Simulation summary

When BaCaTi₂O₆ (R3) is calculated with MACE-MPA-0 (machine-learned potential), the Hill-averaged shear modulus GH is 52.83 GPa, the aggregate Young's modulus Y (VRH) is 137.8 GPa, the maximum zone-centre vibrational frequency of the computational cell is 695.6 1/cm, the enthalpy of mixing ΔH_mix from the R-3 end members CaTiO₃ and BaTiO₃ is 8.694 meV/atom, the Poisson's ratio from the Hill-averaged bulk and shear moduli is 0.304 and the polycrystalline longitudinal elastic wave velocity vl is 6.441 km s⁻¹.
We ran PET-OMat-S+D3(BJ) (machine-learned potential) on ZrW2O8 (P-3m1) (remark: doubtful: the cell is unstable against strain in DFT) and found that its Hill-averaged shear modulus GH is 7.42 GPa, its aggregate Young's modulus Y (VRH) is 20.89 GPa, its elastic modulus C11 is 96.42 GPa, its elastic modulus C12 is 64.96 GPa, its elastic modulus C13 is 25.28 GPa and its elastic modulus C33 is 25.61 GPa.
We ran SevenNet-l3i5 (machine-learned potential) on Zr₂Cr₃Ir (R-3m) and found that its Hill-averaged shear modulus GH is 45.19 GPa, its aggregate Young's modulus Y (VRH) is 125.2 GPa, its elastic modulus C11 is 244.3 GPa, its elastic modulus C12 is 162.7 GPa, its elastic modulus C13 is 137.3 GPa and its elastic modulus C33 is 281.3 GPa.
We ran PET-MAD-S 1.6+D3(BJ) (machine-learned potential) on KCdSbI₅Br (P1) and found that its Hill-averaged shear modulus GH is 5.20 GPa, its aggregate Young's modulus Y (VRH) is 13.70 GPa, its Poisson's ratio from the Hill-averaged bulk and shear moduli is 0.317, its polycrystalline longitudinal elastic wave velocity vl is 2.084 km s⁻¹, its transverse elastic wave velocity in the polycrystal is 1.079 km s⁻¹ and its θD from the mean sound velocity is 104.5 K.
When Mo₂RhNi (Pmmm) is calculated with MACE-MPA-0 (machine-learned potential), the Hill-averaged shear modulus GH is 107.2 GPa, the aggregate Young's modulus Y (VRH) is 282.2 GPa, the Poisson's ratio from the Hill-averaged bulk and shear moduli is 0.316, the polycrystalline longitudinal elastic wave velocity vl is 6.166 km s⁻¹, the transverse elastic wave velocity in the polycrystal is 3.198 km s⁻¹ and the θD from the mean sound velocity is 442.2 K.
We ran PET-MAD-S 1.6 (machine-learned potential) on FrCsAgGaF6 (F-43m) and found that its Hill-averaged shear modulus GH is 16.78 GPa, its aggregate Young's modulus Y (VRH) is 45.08 GPa, its maximum zone-centre vibrational frequency of the computational cell is 487.9 1/cm, its enthalpy of mixing ΔH_mix from the Fm-3m end members Fr₂AgGaF₆ and Cs₂AgGaF₆ is -9.580 meV/atom, its Poisson's ratio from the Hill-averaged bulk and shear moduli is 0.344 and its polycrystalline longitudinal elastic wave velocity vl is 3.390 km s⁻¹.
When Sb₂TlO₄F (C2/m) is calculated with SevenNet-0 (machine-learned potential), the Hill-averaged shear modulus GH is 20.97 GPa, the aggregate Young's modulus Y (VRH) is 55.39 GPa, the Poisson's ratio from the Hill-averaged bulk and shear moduli is 0.321, the polycrystalline longitudinal elastic wave velocity vl is 3.266 km s⁻¹, the transverse elastic wave velocity in the polycrystal is 1.678 km s⁻¹ and the θD from the mean sound velocity is 227.9 K.
When GaAl3N3Sb (Amm2) is calculated with PET-OMat-S (machine-learned potential), the Hill-averaged shear modulus GH is 60.48 GPa, the aggregate Young's modulus Y (VRH) is 151.3 GPa, the Poisson's ratio from the Hill-averaged bulk and shear moduli is 0.251, the polycrystalline longitudinal elastic wave velocity vl is 6.337 km s⁻¹, the transverse elastic wave velocity in the polycrystal is 3.656 km s⁻¹ and the θD from the mean sound velocity is 496.4 K.
We ran GFN1-xTB (tight binding) on Ga₅N₄P (Imm2) and found that its Hill-averaged shear modulus GH is 47.00 GPa, its aggregate Young's modulus Y (VRH) is 119.0 GPa, its Poisson's ratio from the Hill-averaged bulk and shear moduli is 0.266, its Vickers hardness (empirical model) is 7.097 GPa, its polycrystalline longitudinal elastic wave velocity vl is 5.478 km s⁻¹ and its transverse elastic wave velocity in the polycrystal is 3.094 km s⁻¹.
We ran PET-OMAD-S (machine-learned potential) on In₂SnTe (I-42d) and found that its Hill-averaged shear modulus GH is 13.57 GPa, its aggregate Young's modulus Y (VRH) is 36.01 GPa, its elastic modulus C11 is 45.89 GPa, its elastic modulus C12 is 29.86 GPa, its elastic modulus C13 is 28.52 GPa and its elastic modulus C33 is 46.24 GPa.
We ran PET-OMat-S (machine-learned potential) on Cd5ZnTe3SSe2 (Cm) and found that its Hill-averaged shear modulus GH is 15.06 GPa, its aggregate Young's modulus Y (VRH) is 40.25 GPa, its maximum zone-centre vibrational frequency of the computational cell is 258.0 1/cm, its enthalpy of mixing ΔH_mix from the Cm end members Cd₅ZnS₄Se₂ and Cd₅ZnTe₄Se₂ is 9.327 meV/atom, its Poisson's ratio from the Hill-averaged bulk and shear moduli is 0.336 and its polycrystalline longitudinal elastic wave velocity vl is 3.386 km s⁻¹.
When BaCa2Pb3S6 (C2/m) is calculated with PET-MAD-S 1.6+D3(BJ) (machine-learned potential), the Hill-averaged shear modulus GH is 31.81 GPa, the aggregate Young's modulus Y (VRH) is 79.76 GPa, the maximum zone-centre vibrational frequency of the computational cell is 259.3 1/cm, the enthalpy of mixing ΔH_mix from the R-3m end members CaPbS₂ and BaPbS₂ is 15.48 meV/atom, the Poisson's ratio from the Hill-averaged bulk and shear moduli is 0.254 and the polycrystalline longitudinal elastic wave velocity vl is 4.213 km s⁻¹.
We ran DFT (PBEsol) on Ga₂Al₂Sb₃As (Pmm2) and found that its Hill-averaged shear modulus GH is 31.12 GPa, its aggregate Young's modulus Y (VRH) is 78.82 GPa, its Poisson's ratio from the Hill-averaged bulk and shear moduli is 0.267, its Vickers hardness (empirical model) is 4.699 GPa and its polycrystalline longitudinal elastic wave velocity vl is 4.510 km s⁻¹.
We ran MACE-MPA-0 (machine-learned potential) on YAgOSe (P4/nmm) and found that its Hill-averaged shear modulus GH is 23.69 GPa, its aggregate Young's modulus Y (VRH) is 63.11 GPa, its elastic modulus C11 is 123.7 GPa, its elastic modulus C12 is 48.65 GPa, its elastic modulus C13 is 38.78 GPa and its elastic modulus C33 is 80.30 GPa.
We ran PET-MAD-S 1.6 (machine-learned potential) on Ac2NSeI (C2/m) and found that its Hill-averaged shear modulus GH is 19.70 GPa, its aggregate Young's modulus Y (VRH) is 50.52 GPa, its Poisson's ratio from the Hill-averaged bulk and shear moduli is 0.282, its polycrystalline longitudinal elastic wave velocity vl is 3.017 km s⁻¹, its transverse elastic wave velocity in the polycrystal is 1.662 km s⁻¹ and its θD from the mean sound velocity is 174.8 K.
We ran PET-MAD-S 1.6 (machine-learned potential) on Ra₂Ba₃SrSe₆ (Cm) and found that its Hill-averaged shear modulus GH is 23.44 GPa, its aggregate Young's modulus Y (VRH) is 58.14 GPa, its maximum zone-centre vibrational frequency of the computational cell is 166.9 1/cm, its enthalpy of mixing ΔH_mix from the P-3m1 end members RaSr₂Se₃ and RaBa₂Se₃ is 4.443 meV/atom, its Poisson's ratio from the Hill-averaged bulk and shear moduli is 0.240 and its polycrystalline longitudinal elastic wave velocity vl is 3.569 km s⁻¹.
When LiCdSBr (P3m1) is calculated with PET-OMat-S (machine-learned potential), the Hill-averaged shear modulus GH is 11.16 GPa, the aggregate Young's modulus Y (VRH) is 30.02 GPa, the elastic modulus C11 is 54.84 GPa, the elastic modulus C12 is 30.32 GPa, the elastic modulus C13 is 20.78 GPa and the elastic modulus C33 is 42.67 GPa.
We ran PET-OMat-S (machine-learned potential) on In₂Al₂As₃Bi (Pmm2) and found that its Hill-averaged shear modulus GH is 24.14 GPa, its aggregate Young's modulus Y (VRH) is 62.33 GPa, its Poisson's ratio from the Hill-averaged bulk and shear moduli is 0.291, its polycrystalline longitudinal elastic wave velocity vl is 3.974 km s⁻¹, its transverse elastic wave velocity in the polycrystal is 2.158 km s⁻¹ and its θD from the mean sound velocity is 234.0 K.
We ran PET-OMAD-S (machine-learned potential) on TaNbW8Mo2 (Cm) and found that its Hill-averaged shear modulus GH is 104.5 GPa, its aggregate Young's modulus Y (VRH) is 277.4 GPa, its maximum zone-centre vibrational frequency of the computational cell is 253.2 1/cm, its enthalpy of mixing ΔH_mix from the Amm2 end members NbW₄Mo and TaW₄Mo is 0.310 meV/atom, its Poisson's ratio from the Hill-averaged bulk and shear moduli is 0.327 and its polycrystalline longitudinal elastic wave velocity vl is 4.914 km s⁻¹.
We ran PET-OMat-S (machine-learned potential) on Sn7S2Se2Te3 (R-3m) and found that its Hill-averaged shear modulus GH is 22.34 GPa, its aggregate Young's modulus Y (VRH) is 57.63 GPa, its elastic modulus C11 is 74.86 GPa, its elastic modulus C12 is 28.50 GPa, its elastic modulus C13 is 36.09 GPa and its elastic modulus C33 is 61.15 GPa.
When Cd₅S₂Se₂Te (R3m) is calculated with PET-OMat-S+D3(BJ) (machine-learned potential), the Hill-averaged shear modulus GH is 13.71 GPa, the aggregate Young's modulus Y (VRH) is 37.68 GPa, the elastic modulus C11 is 70.06 GPa, the elastic modulus C12 is 43.31 GPa, the elastic modulus C13 is 35.89 GPa and the elastic modulus C33 is 80.80 GPa.
We ran MACE-MPA-0 (machine-learned potential) on BaLaTi2O6 (P4/mmm) and found that its Hill-averaged shear modulus GH is 89.32 GPa, its aggregate Young's modulus Y (VRH) is 229.4 GPa, its elastic modulus C11 is 291.8 GPa, its elastic modulus C12 is 122.7 GPa, its elastic modulus C13 is 115.0 GPa and its elastic modulus C33 is 304.5 GPa.
When GeSi₄C₅ (P3m1) is calculated with PET-MAD-S 1.6 (machine-learned potential), the Hill-averaged shear modulus GH is 170.4 GPa, the aggregate Young's modulus Y (VRH) is 399.4 GPa, the elastic modulus C11 is 456.7 GPa, the elastic modulus C12 is 101.8 GPa, the elastic modulus C13 is 51.16 GPa and the elastic modulus C33 is 504.6 GPa.
When LiYTe₂ (I4₁/amd) is calculated with DFT-LDA, the Hill-averaged shear modulus GH is 26.89 GPa, the aggregate Young's modulus Y (VRH) is 67.29 GPa, the elastic modulus C11 is 121.7 GPa, the elastic modulus C12 is 19.95 GPa and the elastic modulus C13 is 15.99 GPa.
When AgGaSe₂O₈ (C2/m) is calculated with DFT (PBEsol), the Hill-averaged shear modulus GH is 23.65 GPa, the aggregate Young's modulus Y (VRH) is 59.96 GPa, the Poisson's ratio from the Hill-averaged bulk and shear moduli is 0.268, the polycrystalline longitudinal elastic wave velocity vl is 3.959 km s⁻¹ and the transverse elastic wave velocity in the polycrystal is 2.230 km s⁻¹.
We ran PET-OMat-S (machine-learned potential) on Zr₂MnCo₆Sn₃ (Immm) and found that its Hill-averaged shear modulus GH is 81.53 GPa, its aggregate Young's modulus Y (VRH) is 206.0 GPa, its Poisson's ratio from the Hill-averaged bulk and shear moduli is 0.263, its polycrystalline longitudinal elastic wave velocity vl is 5.373 km s⁻¹, its transverse elastic wave velocity in the polycrystal is 3.046 km s⁻¹ and its θD from the mean sound velocity is 409.7 K.
We ran PET-OMat-S (machine-learned potential) on AgPt5 (C2/m) and found that its Hill-averaged shear modulus GH is 53.01 GPa, its aggregate Young's modulus Y (VRH) is 146.6 GPa, its Poisson's ratio from the Hill-averaged bulk and shear moduli is 0.383, its polycrystalline longitudinal elastic wave velocity vl is 3.846 km s⁻¹, its transverse elastic wave velocity in the polycrystal is 1.675 km s⁻¹ and its θD from the mean sound velocity is 224.1 K.
When Fr4AuBr3 (Cmmm) is calculated with PET-MAD-S 1.6 (machine-learned potential), the Hill-averaged shear modulus GH is 2.62 GPa, the aggregate Young's modulus Y (VRH) is 7.33 GPa, the Poisson's ratio from the Hill-averaged bulk and shear moduli is 0.397, the polycrystalline longitudinal elastic wave velocity vl is 1.655 km s⁻¹, the transverse elastic wave velocity in the polycrystal is 0.685 km s⁻¹ and the θD from the mean sound velocity is 62.93 K.
We ran SevenNet-0 (machine-learned potential) on HfSi₄C₅ (P3m1) (remark: doubtful: the cell is unstable against strain in DFT) and found that its Hill-averaged shear modulus GH is 79.71 GPa, its aggregate Young's modulus Y (VRH) is 212.0 GPa, its elastic modulus C11 is 357.8 GPa, its elastic modulus C12 is 141.8 GPa, its elastic modulus C13 is 117.3 GPa and its elastic modulus C33 is 401.1 GPa.
When Sr₃ZnGa₃Si₂ (P-62m) is calculated with MACE-MPA-0 (machine-learned potential), the Hill-averaged shear modulus GH is 20.10 GPa, the aggregate Young's modulus Y (VRH) is 51.78 GPa, the elastic modulus C11 is 59.43 GPa, the elastic modulus C12 is 34.59 GPa, the elastic modulus C13 is 22.34 GPa and the elastic modulus C33 is 91.21 GPa.
When LaMgZn₂Al₂ (P-3m1) is calculated with MACE-MPA-0 (machine-learned potential), the Hill-averaged shear modulus GH is 38.22 GPa, the aggregate Young's modulus Y (VRH) is 95.82 GPa, the elastic modulus C11 is 125.9 GPa, the elastic modulus C12 is 34.34 GPa, the elastic modulus C13 is 38.47 GPa and the elastic modulus C33 is 109.4 GPa.
We ran PET-OMat-S (machine-learned potential) on CoNiAgCu (Pmm2) and found that its Hill-averaged shear modulus GH is 49.22 GPa, its aggregate Young's modulus Y (VRH) is 132.4 GPa, its Poisson's ratio from the Hill-averaged bulk and shear moduli is 0.345, its polycrystalline longitudinal elastic wave velocity vl is 4.728 km s⁻¹, its transverse elastic wave velocity in the polycrystal is 2.297 km s⁻¹ and its θD from the mean sound velocity is 328.0 K.